Computed values

With r²SCAN, we obtain for an O atom (bonded to 3 In and 1 Zn; to 4 In and 1 Zn without the defect; 3.64 Å from the defect) at interstitial H (charge -1; as a hydroxyl; nearest metals Zn at 2.3 Å, Zn at 2.4 Å, In at 3.0 Å, Ga at 3.0 Å and In at 3.0 Å) in a-InGaZnO₄ model prepared by cooling at 270 K/ps (remark: not checked against measurements; a learned potential made the glass; metals trap two of the electrons, and in HSE06 such forms are almost never as stable as charge +1; without the cell's charged background, about 0.2 eV higher per unit of positive charge; with the core hole its sign may differ) a ΔEB(O 1s, initial state) with respect to the pristine-film O average of -0.17 eV and an initial-state O 1s core-level binding energy shift relative to the same atom in the defect-free structure of -0.37 eV.
Calculations on an O atom (bonded to 3 In and 1 Ga; 3.59 Å from the defect) at interstitial H (charge +1; as a hydroxyl; nearest metals In at 2.5 Å, In at 2.6 Å, In at 2.8 Å, Ga at 2.9 Å and In at 3.0 Å) in amorphous In-Ga mixed oxide with a molar In-to-Ga ratio of 2:1 with LAK on r2SCAN geometries (remark: such values missed their lab check; a learned potential made the glass; includes a lasting rearrangement of the glass) yield a ¹⁷O NMR quadrupolar coupling parameter C_Q of 1.45 MHz.
Calculations on an O atom (bonded to 1 Ga and 3 Zn; to 2 Ga and 1 Zn without the defect; 2.58 Å from the defect) at interstitial H (charge -1; as H on metal; nearest metals Ga at 1.6 Å, Ga at 2.4 Å, Zn at 3.0 Å, Zn at 3.2 Å and Zn at 3.3 Å) in amorphous Ga-Zn mixed oxide with a molar Ga-to-Zn ratio of 1:2 with HSE06 on r2SCAN geometries (remark: such values missed their lab check; a learned potential made the glass; usually not the lowest form at this charge; includes a lasting rearrangement of the glass) yield a ¹⁷O NMR quadrupolar coupling parameter C_Q of 3.36 MHz.
With DD-PBE0, we obtain for interstitial O in amorphous In-Ga-Zn oxide (In:Ga:Zn = 4:2:3) (at a site where it rests at charge 0 as a peroxide ion, with O bonded to In at 2.14 Å, In at 2.25 Å, In at 2.34 Å, and O bonded to In at 2.15 Å) (remark: a learned potential made the glass; not checked against measurements, and a related check on crystals missed; one site in one model; includes a lasting rearrangement of the glass) an Ec − ε(2−/0) of 1.01 eV and an ε(2−/0) − Ev of 2.06 eV.
With r²SCAN, we obtain for C diffusion along the coincidence interface of Cu(111) with β-Si₃N₄(0001) (coincidence-site match of 9:1 surface cells, θ = 0°, Si₃N₄ strain -0.3%, -0.3%) (remark: this method missed its lab check; an idealized interface) a segregation energy, E_seg, with respect to the most stable bulk site in Cu (negative for attraction) of -1.14 eV.
Calculations on the reaction La-O + HCl → La-Cl + H-O of one molecule with one La-O bond in amorphous La₂Si₂O₇ network (at one 2.16 Å bond selected for low product energy, attacked La coordinated by 6 O, leaving O by 3 La, La–O–La angles of 127° and 138° to the breaking bond) with r2SCAN on r2SCAN+rVV10 geometries (remark: the same calculation in r2SCAN+rVV10 missed its lab check on reaction energies; a learned potential made the glass; other bonds change too; the search is unsure in glasses with a metal; the molecule falls apart with no barrier; the attacked bond doesn't fully break) yield a product-state energy with the free molecule plus empty glass as the zero of energy (negative = more stable) of -1.58 eV.
With RPBE, we obtain for W diffusion along the Σ5 (210)[001] symmetric tilt grain boundary in fcc Rh (remark: the same calculation in r2SCAN missed its lab check) an energy difference between substitutional W and the most stable state of W there of 0.00 eV, an excess energy of the W_Rh–V_Rh defect complex over the most favorable W state there of 0.95 eV and a W interstitial(cy) energy relative to the W ground-state configuration there of 1.05 eV.
With ωB97M-V/C-PCM//B3LYP-D4, we obtain for the aqueous cleavage of the Ge-Ge bond of GeH3-GeH3 (a cluster model of germanium) by HF2⁻ with NH4⁺ (with 3 additional explicit waters, etchant as a preformed complex at 1 M, direct adduct-free alternative to the lowest pathway located) (remark: this method missed its lab check; rough, as a constrained structure stands in for a saddle; ωB97M-V's barriers for Ge and SiGe are far above those from measured etch rates) an effective activation Gibbs energy at 25 °C (maximum rise above the lowest preceding minimum, reactants included) of 159.3 kJ/mol.
Calculations on InN (P63mc) with Te on 2.78% of the N sites (8.9×10²⁰ cm⁻³) (periodic array of neutral dopants, at the undoped r2SCAN lattice, no spin-orbit coupling) with HSE06 on r2SCAN geometries (remark: not checked against measurements) yield an impurity scattering potential for electrons (rms matrix element times cell volume) at q = 0.55 Å⁻¹ and 1.44 eV from the conduction band edge of 61 eV Å³.
With ωB97X-D3(BJ), we obtain for the transition state of the gas-phase silylation Sc(Me-amd)Cp2 + SiH4 → Sc(Me-amd)(SiH3)Cp + CpH (singlet path; Me-amd: N,N'-dimethylacetamidinate) a length of the breaking Sc–C bond of 2.60 Å, an order of the breaking scandium-carbon bond from Mayer analysis of 1.00, a length of the breaking H–Si bond of 2.05 Å, an order of the breaking hydrogen-silicon bond from Mayer analysis of 0.21, a r_Sc–Si (forming bond) of 2.79 Å and a MBO(Sc···Si) for the bond being formed of 0.65.
With HSE06 on r2SCAN+rVV10 geometries, we obtain for a freestanding ZrO₂ membrane with (111) faces and 3 cation layers, derived from the centrosymmetric Pbcn polymorph (indexing cell: 5.0 × 5.6 × 5.2 Å, adsorbates: none) (remark: this method missed its lab check; the Pbcn crystal isn't quite a minimum; it may have no barrier to the lower form; only metastable; the k-mesh can miss a band edge) an IP (bulk VBM, higher-vacuum-level side) of 8.43 eV and an IP (bulk VBM, lower-vacuum-level side) of 7.94 eV.
With DD-PBE0 on r2SCAN geometries, we obtain for an Ir atom inserted into amorphous AlN (in the 0 charge state, mean over the most stable site of each cell) (remark: not checked against measurements; a learned potential made the glass) a dissolution energy with respect to a free Ir atom of -4.35 eV.
With rev-vdW-DF2, we obtain for the band of the bend of CH bonded to two C and two W (mixed with the bend of CH bonded to two C and W; C-C stretch of CH bonded to two C and W; the 2nd highest in wavenumber of 5 such; one mode per cell) at the reacting site after the step RuCp2 → Ru(C5H5)* + C5H5* on bare W(110) (1.1 nm² cell) (remark: such values missed their lab check in r2SCAN+rVV10; the product may have lower forms) a wave number (harmonic) of 1010 cm⁻¹.
With r2SCAN+rVV10, we obtain for polar orthorhombic Hf₀.₅Zr₀.₅O₂ (space group 29) with cation-site Y at 12.5% and compensating O vacancies on 3.12% of the O sublattice ((001) layer under equibiaxial strain of -2%, one Hf₁₄Zr₁₄Y₄O₆₂ special quasi-random cell, domain-wall-free switching through Pbcm with oxygen displaced across the cation layers) (remark: not checked against measurements) an activation barrier for ferroelectric switching of 149.7 meV per formula unit, an energy difference between the reversed and initial states at fixed dopant positions of 23.4 meV per formula unit and a ½ΔP on switching, c-axis component of 74.0 μC/cm2.
Calculations on a C dopant on an O site (CO) in monoclinic Ga₂O₃ (charge -1, spin 1/2, on the O site with 3 Ga at a mean 1.87 Å, about Cs symmetry, nucleus: Ga with 1 C at 1.87 Å and 3 O at 1.87 to 1.91 Å, 1.87 Å from the atom with the most spin, mean of 2 alike) with HSE06 (remark: the isotropic part lacks core polarization) yield a Fermi contact term for ⁶⁹Ga of -187 MHz and an axial hyperfine coupling constant b of ⁶⁹Ga (with A∥ = a + 2b) of 7.15 MHz.
Calculations on the etch step (*N)2(*NH)Si(NH2) + HCl(g) → (*N)2(*NH)SiCl + NH3(g) (HCl replacing NH2) on β-Si3N4(0001) with 6.0 NH2 and 6.0 NH per nm² (1.50 nm² cell) with ωB97M-V//r2SCAN+rVV10 with a CCSD(T) cluster correction (remark: r2SCAN+rVV10 missed its lab check on barriers; a higher saddle may lie on the way; the saddle covers only a later part of the step; the saddle covers only part of the step) yield an Ea,rev (from the adsorbed products) of 1.60 eV.